Relaxed structures from a DFT study of these cases:
- C on O's site with added H near the interface of amorphous HfO2 on amorphous InGa3Zn2O8
- C on O's site near the interface of amorphous HfO2 on amorphous InGa3Zn2O8

They can include metastable forms and reference structures, such as a clean host or a free molecule. Learned potentials proposed many of the starting structures, and made any amorphous part.

A periodic cell (CGa30Hf40In10O159Zn20, charge +3, net moment 1 μB), relaxed in r2SCAN:
260
Lattice="11 0 0 0 11 0 0 0 25.96" pbc="T T T"
O 8.198 1.437 0.01
O 6.21 8.414 0.016
Ga 0.842 4.885 0.118
O 0.624 1.319 0.416
Ga 1.804 9.429 0.573
O 4.233 0.016 0.727
Zn 4.711 1.911 0.732
O 4.465 5.797 0.796
O 10.261 5.9 0.935
O 0.338 8.29 0.903
O 3.415 8.512 0.976
In 9.794 2.404 1.091
O 7.722 9.929 1.292
O 1.784 5.623 1.612
Zn 7.302 0.804 1.657
O 7.158 5.831 1.667
Zn 7.052 7.993 1.751
In 9.791 9.788 1.788
Zn 5.634 4.638 2.016
O 1.297 10.451 2.04
Ga 1.489 1.329 2.133
O 3.202 2.159 2.096
Ga 0.47 6.862 2.234
Ga 4.468 9.859 2.182
O 6.103 2.646 2.262
O 0.626 3.082 2.33
O 8.977 7.753 2.366
O 9.336 0.843 2.518
Zn 2.536 3.969 2.484
Ga 8.853 5.711 2.486
In 3.436 6.829 2.499
O 9.048 3.785 2.64
O 5.225 8.116 2.87
O 5.841 0.074 2.967
O 1.679 7.929 3.133
Zn 4.697 1.791 3.371
O 4.17 4.848 3.353
Zn 7.632 2.909 3.61
O 10.591 5.889 3.578
Ga 10.891 4.07 3.716
Ga 1.482 9.684 3.8
O 3.456 10.119 3.783
O 10.405 9.614 3.932
O 1.165 0.872 4.098
O 8.141 6.026 4.301
Ga 6.887 10.588 4.389
O 1.852 4.105 4.54
In 9.197 7.865 4.498
In 10.086 0.716 4.573
O 7.246 8.831 4.615
Ga 5.604 7.89 4.668
O 3.197 6.777 4.824
O 8.004 0.969 4.973
O 10.271 2.924 5.023
O 6.559 3.54 5.043
O 3.894 1.652 5.114
Ga 3.435 5.027 5.102
In 1.853 2.258 5.488
Ga 7.143 5.185 5.543
Ga 4.101 10.605 5.478
O 5.752 6.381 5.683
O 1.66 9.361 5.678
O 5.865 10.964 5.907
Zn 5.058 2.893 6.127
Ga 2.723 7.934 6.113
O 4.514 8.705 6.07
O 9.723 7.918 6.493
O 10.472 0.18 6.63
Ga 7.252 0.987 6.727
Ga 10.245 3.46 6.79
O 3.893 4.335 6.76
Zn 0.04 9.308 6.782
O 7.942 5.094 7.221
O 10.52 5.214 7.154
O 2.744 1.08 7.336
O 0.891 2.776 7.261
Zn 5.554 7.39 7.326
C 3.017 10.927 7.269
O 6.195 2.237 7.537
O 8.953 2.336 7.562
Ga 9.137 6.534 7.568
O 2.037 7.372 7.715
O 7.967 10.791 7.998
O 7.381 7.547 8.106
Ga 9.692 0.677 8.198
Zn 0.903 5.823 8.258
In 7.593 3.574 8.686
Ga 4.084 4.628 8.724
O 0.457 9.625 8.712
O 4.518 6.621 8.756
Ga 7.699 9.181 8.855
Zn 1.629 2.551 8.956
Ga 2.204 10.131 9.044
O 3.639 2.852 9.134
Zn 5.311 1.757 9.184
O 10.189 6.79 9.212
O 5.883 4.567 9.467
Ga 2.853 7.284 9.453
O 2.361 5.382 9.558
O 3.534 9.043 9.648
O 1.848 0.679 9.921
O 9.774 0.936 10.016
O 7.026 2.058 10.127
In 6.235 6.569 10.101
Ga 10.776 8.531 10.052
O 6.402 8.912 10.23
O 9.022 9.194 10.153
O 4.626 0.539 10.416
O 8.791 4.108 10.428
O 1.391 7.722 10.629
O 1.103 3.056 10.726
Ga 9.494 5.803 10.692
Ga 4.845 9.796 10.797
Ga 8.174 0.904 10.999
Zn 0.367 0.34 11.078
O 8.045 6.824 11.067
In 3.192 1.914 11.172
Ga 1.812 4.71 11.43
Zn 7.25 3.468 11.622
O 3.524 3.948 11.665
O 10.932 5.239 11.674
Ga 7.919 8.755 11.67
O 5.014 6.676 11.794
O 0.095 9.501 11.847
In 10.262 3.062 12.058
O 7.592 10.604 12.15
O 8.315 2.029 12.497
Ga 4.675 5.042 12.503
Ga 1.142 7.948 12.52
O 4.713 9.408 12.518
O 10.97 1.193 12.769
O 2.093 6.222 12.826
O 2.839 0.851 12.902
O 6.219 4.173 12.96
Zn 5.728 7.912 13.241
O 1.243 3.612 13.296
O 7.624 8.138 13.343
O 10.583 7.32 13.396
Zn 10.384 10.328 13.46
Zn 3.468 10.139 13.688
O 9.668 4.136 13.812
Hf 0.234 5.433 13.881
O 2.127 8.564 14.034
Hf 7.377 0.746 14.101
Hf 1.546 1.817 14.102
O 4.283 5.21 14.352
Zn 8.928 7.368 14.561
O 5.702 2 14.686
Hf 3.158 6.87 14.741
O 8.923 10.628 14.693
Hf 5.737 3.993 15.035
O 4.91 7.88 14.978
O 0.565 10.8 15.017
O 8.417 2.075 15.332
O 6.1 10.578 15.263
O 1.646 5.597 15.377
O 2.988 2.374 15.476
O 7.335 5.017 15.591
O 10.059 5.887 15.611
O 3.277 10.528 15.559
O 0.333 2.209 15.711
Hf 9.126 4.012 15.834
Hf 9.925 0.819 16.081
Hf 4.577 0.959 16.108
O 7.93 7.838 16.152
Hf 1.527 9.436 16.187
Hf 6.152 8.833 16.434
O 2.671 7.652 16.604
O 10.966 8.064 16.678
O 5.376 3.954 17.015
Hf 1.803 2.975 17.131
O 10.941 4.092 17.08
Hf 0.661 6.167 17.084
O 10.165 10.353 17.462
O 5.935 1.211 17.587
O 5.464 7.176 17.562
O 8.425 4.25 17.74
Hf 9.124 8.475 17.727
Hf 6.844 5.615 17.79
O 9.505 1.811 17.851
O 3.48 1.859 17.872
O 4.931 9.712 17.913
O 7.496 9.701 17.86
O 2.125 10.056 17.917
O 2.167 4.801 18.016
Hf 3.67 8.071 18.435
O 1.034 1.762 18.541
O 8.231 6.837 18.683
Hf 5.255 2.84 18.778
Hf 10.042 3.631 18.917
O 10.74 5.751 18.921
O 1.642 7.5 18.989
Hf 10.057 0.399 19.223
Hf 6.389 10.934 19.178
Hf 2.663 0.493 19.309
O 6.084 4.751 19.42
O 10.121 8.44 19.532
O 3.821 6.435 19.651
O 6.894 2.096 19.781
Hf 1.765 5.605 19.919
O 4.614 0.933 19.983
O 3.253 9.412 20.09
O 8.335 10.801 20.081
O 0.755 10.791 20.186
O 0.724 3.88 20.335
O 8.867 4.527 20.309
O 9.858 2.058 20.431
O 4.166 3.439 20.414
Hf 9.442 6.515 20.45
Hf 0.957 8.771 20.489
O 6.102 9.745 20.884
O 2.361 1.572 21.139
Hf 4.725 5.325 21.147
Hf 7.567 3.271 21.252
O 0.384 6.8 21.278
O 8.024 7.696 21.32
Hf 0.554 2.252 21.509
O 2.648 5.612 21.746
Hf 8.044 9.652 21.77
Hf 4.36 9.047 21.856
O 10.203 9.475 21.921
Hf 4.209 2 21.968
O 6.611 4.916 21.986
O 5.257 7.179 21.998
O 2.261 8.463 22.142
O 6.213 2.15 22.515
O 9.104 5.76 22.537
O 4.242 10.965 22.544
O 8.707 2.778 22.883
O 4.207 3.958 22.876
Hf 7.184 6.703 22.936
O 0.52 3.446 23.118
Hf 1.613 6.796 23.053
O 0.409 0.934 23.245
O 7.043 8.764 23.42
O 8.584 10.799 23.467
Hf 10.597 10.168 23.703
Hf 9.703 4.324 23.776
O 0.336 8.249 23.989
O 4.218 8.91 24.027
O 3.194 1.726 24.07
Hf 7.144 2.232 24.369
O 3.05 6.352 24.432
O 0.26 5.816 24.482
O 5.729 5.985 24.481
Hf 3.923 10.846 24.558
Hf 1.282 2.149 24.672
Hf 4.107 4.506 24.722
O 6.068 0.357 24.784
O 8.355 6.84 24.776
O 8.033 4.02 24.935
O 1.93 10.353 24.977
Hf 7.445 9.895 25.087
O 5.472 3.1 25.398
Hf 10.146 7.396 25.361
Hf 4.564 7.466 25.392
O 9.539 9.465 25.443
O 10.663 3.502 25.511
O 2.317 3.828 25.497
Zn 7.208 5.534 25.745

A periodic cell (CGa30Hf40In10O159Zn20, charge +3, net moment 1 μB), relaxed in r2SCAN:
260
Lattice="11 0 0 0 11 0 0 0 25.96" pbc="T T T"
O 8.229 1.414 0
O 6.228 8.412 0.03
Ga 0.865 4.874 0.126
O 0.658 1.319 0.407
Ga 1.835 9.413 0.561
O 4.256 0.01 0.706
Zn 4.752 1.9 0.726
O 4.495 5.795 0.819
O 10.3 5.866 0.935
O 0.393 8.254 0.884
O 3.442 8.503 0.98
In 9.822 2.402 1.09
O 7.768 9.896 1.311
Zn 7.341 0.787 1.63
O 1.817 5.614 1.625
O 7.196 5.833 1.682
Zn 7.118 7.963 1.747
In 9.852 9.769 1.779
Zn 5.657 4.644 2.043
O 1.298 10.436 2.018
Ga 1.521 1.316 2.119
O 3.237 2.137 2.087
Ga 4.513 9.842 2.142
Ga 0.492 6.85 2.241
O 6.126 2.661 2.255
O 0.664 3.07 2.333
O 9.081 7.712 2.347
O 9.386 0.81 2.49
Zn 2.571 3.943 2.452
Ga 8.904 5.649 2.488
In 3.456 6.822 2.53
O 9.056 3.744 2.62
O 5.881 0.074 2.94
O 5.25 8.11 2.865
O 1.697 7.936 3.145
Zn 4.735 1.823 3.358
O 4.149 4.826 3.374
Zn 7.679 2.875 3.638
O 10.654 5.835 3.592
O 3.489 10.145 3.727
Ga 0.017 4.03 3.786
Ga 1.512 9.703 3.8
O 10.445 9.601 3.937
O 1.202 0.839 4.077
O 8.187 6.007 4.292
Ga 7.037 10.599 4.288
In 10.127 0.719 4.543
In 9.282 7.82 4.477
O 7.355 8.83 4.507
O 1.871 3.922 4.63
Ga 5.704 7.935 4.644
O 8.053 1.052 4.895
O 3.118 6.714 4.867
O 10.254 2.908 5.03
O 6.552 3.565 5.015
O 3.982 1.595 5.132
Ga 3.371 4.967 5.118
Ga 4.298 10.636 5.333
Ga 7.152 5.198 5.523
In 1.928 2.034 5.622
O 5.787 6.429 5.653
O 1.722 9.424 5.694
O 6.041 10.895 5.822
O 4.523 8.75 5.988
Zn 5.095 2.919 6.135
Ga 2.733 7.953 6.096
O 9.78 7.853 6.476
O 10.417 0.142 6.588
Ga 7.335 0.999 6.692
Zn 0.054 9.295 6.744
Ga 10.27 3.383 6.806
O 3.916 4.335 6.771
O 7.917 5.094 7.217
O 10.505 5.131 7.23
O 3.862 0.081 7.305
O 0.888 2.629 7.308
Zn 5.54 7.394 7.303
C 2.67 0.226 7.354
O 6.211 2.197 7.513
O 8.942 2.28 7.558
Ga 9.126 6.513 7.566
O 1.965 7.433 7.691
O 7.971 10.775 7.992
O 7.368 7.556 8.088
Ga 9.714 0.595 8.218
Zn 0.876 5.855 8.271
In 7.573 3.562 8.668
Ga 4.038 4.629 8.723
O 4.475 6.685 8.734
O 0.268 9.717 8.727
Ga 7.644 9.187 8.855
Zn 1.581 2.579 9.021
Ga 2.01 10.248 9.039
Zn 5.279 1.721 9.133
O 3.591 2.821 9.089
O 10.146 6.813 9.215
O 5.836 4.582 9.419
Ga 2.807 7.362 9.41
O 2.347 5.425 9.546
O 3.409 9.161 9.537
O 1.792 0.742 10.028
O 9.733 0.951 10.032
O 6.981 2.079 10.116
In 6.187 6.577 10.076
Ga 10.696 8.555 10.071
O 6.317 8.928 10.203
O 8.943 9.21 10.183
O 8.741 4.129 10.42
O 4.643 0.585 10.47
O 1.344 7.777 10.605
O 1.028 3.132 10.743
Ga 9.437 5.825 10.692
Ga 4.737 9.81 10.739
Ga 8.119 0.918 10.993
Zn 0.289 0.382 11.144
O 7.983 6.841 11.065
In 3.21 1.94 11.194
Ga 1.77 4.761 11.434
Zn 7.205 3.478 11.61
O 3.49 3.98 11.628
O 10.876 5.295 11.686
Ga 7.833 8.78 11.675
O 4.979 6.675 11.774
O 0.046 9.527 11.857
In 10.217 3.093 12.061
O 7.516 10.631 12.155
O 4.559 9.357 12.447
O 8.282 2.047 12.489
Ga 4.644 5.052 12.497
Ga 1.109 7.979 12.514
O 10.931 1.237 12.828
O 2.052 6.257 12.805
O 2.827 0.897 12.928
O 6.175 4.168 12.958
Zn 5.653 7.935 13.21
O 1.225 3.663 13.305
O 7.551 8.159 13.345
O 10.544 7.366 13.411
Zn 10.358 10.322 13.491
Zn 3.433 10.165 13.686
O 9.639 4.157 13.816
Hf 0.191 5.471 13.883
O 2.087 8.581 14.041
Hf 7.354 0.768 14.101
Hf 1.53 1.876 14.107
O 4.245 5.23 14.34
Zn 8.887 7.408 14.55
O 5.687 2.017 14.696
Hf 3.129 6.897 14.736
O 8.885 10.635 14.702
Hf 5.692 4.009 15.041
O 4.881 7.905 14.968
O 0.528 10.788 15.031
O 8.413 2.091 15.329
O 6.07 10.591 15.251
O 1.616 5.63 15.365
O 2.987 2.412 15.487
O 7.298 5.027 15.594
O 10.029 5.903 15.617
O 3.25 10.548 15.558
O 0.347 2.192 15.739
Hf 9.093 4.034 15.835
Hf 9.908 0.825 16.083
Hf 4.559 0.969 16.113
O 7.915 7.852 16.152
Hf 1.506 9.444 16.195
Hf 6.135 8.846 16.425
O 2.659 7.664 16.604
O 10.95 8.071 16.691
O 5.351 3.959 17.02
Hf 1.795 2.976 17.147
O 10.926 4.098 17.072
Hf 0.645 6.173 17.085
O 10.142 10.361 17.469
O 5.926 1.214 17.588
O 5.451 7.187 17.552
O 8.407 4.258 17.742
Hf 9.109 8.48 17.733
Hf 6.829 5.628 17.792
O 9.498 1.82 17.854
O 3.469 1.855 17.881
O 4.915 9.722 17.905
O 7.479 9.706 17.858
O 2.107 10.062 17.927
O 2.156 4.81 18.012
Hf 3.661 8.078 18.434
O 1.022 1.766 18.565
O 8.22 6.842 18.685
Hf 5.252 2.842 18.78
Hf 10.034 3.637 18.914
O 10.732 5.752 18.922
O 1.636 7.502 18.992
Hf 10.059 0.409 19.226
Hf 6.389 10.938 19.181
Hf 2.662 0.488 19.319
O 6.069 4.761 19.418
O 10.117 8.437 19.534
O 3.821 6.445 19.656
O 6.895 2.099 19.779
Hf 1.765 5.609 19.921
O 4.618 0.931 19.986
O 3.253 9.416 20.091
O 8.338 10.8 20.084
O 0.751 10.796 20.2
O 0.72 3.883 20.332
O 8.859 4.532 20.305
O 9.844 2.068 20.437
O 4.166 3.436 20.417
Hf 9.445 6.513 20.452
Hf 0.952 8.771 20.494
O 6.11 9.736 20.883
O 2.368 1.571 21.145
Hf 4.735 5.322 21.143
Hf 7.585 3.257 21.257
O 0.39 6.795 21.28
O 8.026 7.687 21.324
Hf 0.557 2.25 21.5
O 2.655 5.602 21.745
Hf 8.053 9.642 21.77
Hf 4.367 9.035 21.854
O 10.213 9.461 21.92
Hf 4.22 1.995 21.969
O 6.623 4.905 21.985
O 5.269 7.169 22.006
O 2.272 8.455 22.141
O 6.227 2.139 22.515
O 9.115 5.752 22.541
O 4.257 10.955 22.538
O 8.723 2.768 22.889
O 4.222 3.955 22.875
Hf 7.198 6.688 22.944
O 0.534 3.441 23.11
Hf 1.631 6.786 23.055
O 0.42 0.927 23.241
O 7.066 8.75 23.429
O 8.603 10.785 23.468
Hf 10.615 10.157 23.702
Hf 9.72 4.317 23.781
O 0.345 8.234 23.981
O 4.242 8.898 24.029
O 3.214 1.72 24.061
Hf 7.166 2.216 24.366
O 3.072 6.344 24.437
O 0.282 5.803 24.482
O 5.751 5.972 24.493
Hf 3.943 10.837 24.548
Hf 1.301 2.145 24.661
Hf 4.131 4.497 24.721
O 6.096 0.341 24.783
O 8.375 6.824 24.788
O 8.056 4.005 24.944
O 1.951 10.338 24.965
Hf 7.471 9.88 25.092
O 5.496 3.087 25.384
Hf 10.171 7.379 25.364
Hf 4.587 7.455 25.401
O 9.57 9.454 25.447
O 10.689 3.49 25.504
O 2.342 3.82 25.504
Zn 7.23 5.514 25.759

A periodic cell (CGa30Hf40In10O159Zn20, charge +3, net moment 1 μB), relaxed in r2SCAN:
260
Lattice="11 0 0 0 11 0 0 0 25.96" pbc="T T T"
O 8.238 1.519 0.01
Ga 0.88 4.883 0.11
O 0.646 1.351 0.451
Ga 1.835 9.46 0.568
O 4.173 0.081 0.712
Zn 4.671 1.966 0.744
O 4.468 5.863 0.857
O 10.271 5.881 0.938
O 0.413 8.264 0.867
In 9.817 2.457 1.129
O 3.453 8.563 1.054
O 7.774 9.96 1.255
Zn 7.303 0.842 1.567
O 1.797 5.633 1.616
O 7.163 5.873 1.633
Zn 7.138 8.039 1.593
In 9.843 9.845 1.754
Zn 5.609 4.693 2.031
O 1.293 10.455 2.034
Ga 1.494 1.351 2.159
O 3.199 2.219 2.166
Ga 0.489 6.858 2.204
Ga 4.476 9.904 2.167
O 6.09 2.743 2.286
O 9.049 7.764 2.293
O 0.607 3.124 2.367
Ga 8.861 5.749 2.397
O 9.316 0.889 2.54
Zn 2.537 4.038 2.543
In 3.487 6.918 2.619
O 9.029 3.845 2.727
O 5.836 0.148 2.826
O 5.381 8.128 2.868
O 1.661 7.896 3.18
Zn 4.726 1.882 3.398
O 4.159 4.98 3.43
O 10.509 5.942 3.609
Zn 7.61 2.895 3.68
Ga 10.851 4.096 3.756
Ga 1.482 9.677 3.81
O 3.447 10.118 3.776
O 10.463 9.655 3.875
O 1.155 0.887 4.082
O 7.874 6.252 4.236
Ga 6.924 10.581 4.176
Ga 6.398 7.549 4.298
In 9.461 7.852 4.445
O 7.589 8.942 4.481
In 10.039 0.732 4.604
O 1.841 4.18 4.564
O 7.905 0.988 4.964
O 6.474 3.667 5.007
O 3.208 6.905 5.008
O 10.33 2.92 5.077
O 3.9 1.731 5.177
Ga 3.397 5.137 5.183
In 1.85 2.284 5.433
Ga 3.934 10.805 5.446
Ga 7.087 5.24 5.631
O 5.785 10.691 5.622
O 5.791 6.59 5.725
O 1.605 9.384 5.691
Zn 5.09 2.982 6.229
Ga 2.565 7.954 6.296
O 9.796 7.848 6.468
O 10.379 0.161 6.616
Ga 6.989 0.652 6.674
O 3.937 4.416 6.793
Zn 0.001 9.336 6.846
Ga 10.391 3.425 6.869
O 4.149 8.859 6.968
O 7.995 5.073 7.2
O 10.612 5.183 7.172
O 1.035 2.623 7.255
Zn 5.526 7.478 7.398
O 6.257 2.118 7.457
C 3.931 10.138 7.519
Ga 9.176 6.508 7.587
O 9.122 2.419 7.701
O 1.928 7.34 7.875
O 7.942 10.714 7.963
O 7.392 7.521 8.125
O 4.961 10.626 8.098
Ga 9.618 0.689 8.194
Zn 0.873 5.782 8.433
In 7.602 3.491 8.66
O 0.526 9.643 8.724
Ga 4.106 4.596 8.793
O 4.503 6.598 8.83
Ga 7.665 9.146 8.911
Ga 2.333 10.15 8.878
Zn 1.743 2.491 8.969
Zn 5.294 1.488 9.117
O 3.728 2.766 9.063
O 10.151 6.747 9.226
O 5.934 4.536 9.458
O 2.392 5.314 9.632
Ga 2.838 7.26 9.57
O 1.981 0.655 9.843
O 3.389 9.018 9.946
O 9.785 0.844 10.02
O 7.049 1.955 10.049
In 6.235 6.539 10.131
Ga 10.811 8.555 10.06
O 9.03 9.141 10.169
O 6.395 8.868 10.297
O 8.768 4.068 10.448
O 4.815 0.583 10.741
O 1.118 2.981 10.715
Ga 9.478 5.767 10.715
O 1.277 7.559 10.672
Ga 4.831 9.781 10.879
Zn 0.467 0.348 11.016
Ga 8.183 0.842 11
O 8.037 6.784 11.117
In 3.264 1.859 11.208
Zn 7.16 3.377 11.543
Ga 1.812 4.617 11.467
O 3.556 3.89 11.654
O 10.92 5.165 11.678
Ga 7.93 8.696 11.709
O 5.014 6.627 11.831
O 0.159 9.51 11.845
In 10.202 3.036 12.02
O 7.659 10.543 12.18
O 8.258 1.995 12.486
Ga 4.675 4.992 12.526
Ga 1.127 7.914 12.534
O 4.769 9.373 12.611
O 10.943 1.183 12.716
O 2.755 0.775 12.901
O 6.231 4.122 12.948
O 2.107 6.18 12.856
O 1.274 3.593 13.271
Zn 5.741 7.847 13.278
O 10.573 7.268 13.393
O 7.633 8.091 13.393
Zn 10.37 10.345 13.411
Zn 3.446 10.099 13.682
O 9.688 4.082 13.829
Hf 0.243 5.389 13.879
Hf 7.364 0.705 14.087
Hf 1.497 1.788 14.082
O 2.111 8.519 14.063
O 4.304 5.149 14.378
Zn 8.925 7.285 14.585
O 5.676 1.958 14.688
Hf 3.161 6.813 14.747
O 8.928 10.601 14.683
Hf 5.796 3.952 15.021
O 4.917 7.809 15.017
O 0.568 10.809 15.017
O 8.383 2.037 15.334
O 6.104 10.544 15.274
O 1.659 5.533 15.391
O 2.936 2.288 15.479
O 7.39 4.974 15.589
O 10.084 5.839 15.624
O 3.287 10.465 15.567
O 0.248 2.246 15.666
Hf 9.181 3.94 15.848
Hf 9.912 0.79 16.065
Hf 4.573 0.91 16.108
O 7.924 7.758 16.192
Hf 1.53 9.414 16.167
Hf 6.161 8.799 16.429
O 2.654 7.605 16.611
O 10.964 8.039 16.675
O 5.412 3.961 17.01
Hf 1.803 2.955 17.116
O 10.97 4.073 17.116
Hf 0.685 6.151 17.082
O 10.178 10.333 17.455
O 5.948 1.208 17.577
O 5.477 7.172 17.597
Hf 9.135 8.452 17.727
O 9.514 1.806 17.841
O 8.454 4.243 17.756
Hf 6.877 5.609 17.767
O 7.511 9.684 17.844
O 3.495 1.854 17.872
O 4.938 9.717 17.896
O 2.144 10.009 17.916
O 2.196 4.771 18.024
Hf 3.679 8.066 18.422
O 1.044 1.713 18.508
O 8.254 6.82 18.706
Hf 5.274 2.839 18.756
Hf 10.055 3.623 18.93
O 10.765 5.738 18.934
O 1.658 7.484 18.998
Hf 10.092 0.395 19.201
Hf 6.408 10.927 19.152
Hf 2.686 0.467 19.29
O 6.124 4.743 19.423
O 10.139 8.425 19.532
O 3.837 6.426 19.646
O 6.908 2.095 19.778
Hf 1.79 5.587 19.912
O 4.634 0.925 19.978
O 3.282 9.401 20.091
O 8.358 10.797 20.053
O 0.783 10.779 20.178
O 0.756 3.858 20.334
O 9.89 2.041 20.429
O 4.19 3.439 20.404
O 8.906 4.522 20.351
Hf 9.464 6.513 20.453
Hf 0.975 8.761 20.48
O 6.123 9.738 20.859
O 2.384 1.552 21.125
Hf 4.749 5.328 21.125
Hf 7.561 3.284 21.241
O 0.401 6.79 21.288
O 8.042 7.695 21.323
Hf 0.582 2.237 21.504
O 2.672 5.611 21.747
Hf 8.067 9.655 21.734
Hf 4.229 1.989 21.939
Hf 4.386 9.048 21.853
O 10.228 9.474 21.9
O 6.626 4.933 21.999
O 5.27 7.18 21.997
O 2.279 8.465 22.14
O 6.225 2.161 22.522
O 4.292 10.965 22.546
O 9.116 5.791 22.587
O 8.709 2.785 22.879
O 4.222 3.951 22.864
Hf 7.19 6.727 22.938
Hf 1.63 6.798 23.039
O 0.549 3.438 23.118
O 0.428 0.936 23.246
O 7.017 8.799 23.376
O 8.615 10.787 23.445
Hf 10.629 10.163 23.681
Hf 9.734 4.312 23.758
O 0.339 8.242 23.967
O 4.194 8.912 24.043
O 3.205 1.725 24.057
Hf 7.148 2.272 24.368
O 0.276 5.82 24.494
O 5.719 6.007 24.497
O 3.053 6.353 24.451
Hf 3.946 10.856 24.552
Hf 1.299 2.14 24.678
Hf 4.115 4.515 24.689
O 6.109 0.379 24.808
O 8.331 6.948 24.816
O 8.053 4.062 24.917
Hf 7.478 9.901 25.033
O 1.932 10.371 24.965
O 5.478 3.128 25.408
Hf 10.168 7.409 25.357
Hf 4.549 7.47 25.422
O 9.594 9.5 25.444
O 10.681 3.509 25.512
O 2.346 3.818 25.496
Zn 7.214 5.555 25.716
O 6.184 8.485 25.927
